Simulation summary

GGA-PBEsol gives the (110) surface plane of FeCo2Ni3 (P4mm) (5.2 Å thin film) an avg. NN distance rNN of 2.414 angstrom, a film thickness (nucleus to nucleus) of 3.523 angstrom and a minimum interatomic distance of 2.402 angstrom. GGA-PBE predicts that Sb(Se) (site 2 of 4) in ordered ZnS0.5Se0.5 (P3m1) (x_Sb = 8.33%) has a calculated largest gap near EF of 0.712 eV and a calculated electronic gap between occupied and empty levels of 0.000 eV. DFT-LDA gives S(N) in TiN (substituted fraction x = 1/16) (remark: doubtful: it includes the strain energy of another functional's geometry) an energy of substitution of 3.37 eV. GGA-PBEsol gives the (010) surface plane of ordered Hf0.5Zr0.5O2 (Pmmn) (7.2 Å thin film) a calculated lowest direct band-gap energy E_dir of 3.608 eV. RPBE gives the (0001) surface of C40 NbSi2 (P6222) (6.6 Å film) an average DOS within approximately ±0.2 eV of the Fermi level of 0.928 states/eV per atom. GGA-PBE gives the (010) surface plane of AuGa (Pnma) (7.5 Å thin film) a work function of 4.25 eV. RPBE gives the (001) surface plane of B20 MnSi (6.8 Å thin film) a net magnetic moment μ of 0.91 μ_B/atom. SevenNet-l3i5 (machine-learned potential) gives Nb(Sb)^{0} in NbFeSb (F-43m) (24-atom host supercell, chemical potentials taken from the elemental phases) a defect formation enthalpy ΔHf of 2.62 eV. DFT-LDA predicts that a freestanding sheet of ZrSSe (P3m1) (N = 2 layers) (remark: doubtful) has an electron affinity χ of 5.49 eV. DFT-LDA predicts that the (010) surface plane of marcasite-type NiSb2 (9.4 Å thin film) has an average DOS within approximately ±0.2 eV of the Fermi level of 0.513 states/eV per atom. DFT-LDA predicts that the (10-10) surface of Ga6AsP2Sb3 (P31m) (12.5 Å film) has an ionization potential of 4.80 eV. PET-OMAD-S+D3(BJ) (machine-learned potential) gives wurtzite ZnSe (P63mc) an E_form of -0.60 eV/atom. As measured, ZnSe (α, F-43m) has a formation enthalpy of -157.8 kJ/mol (298.15 K, second-law evaluation, uncertainty 13, torsion-effusion vapour pressure).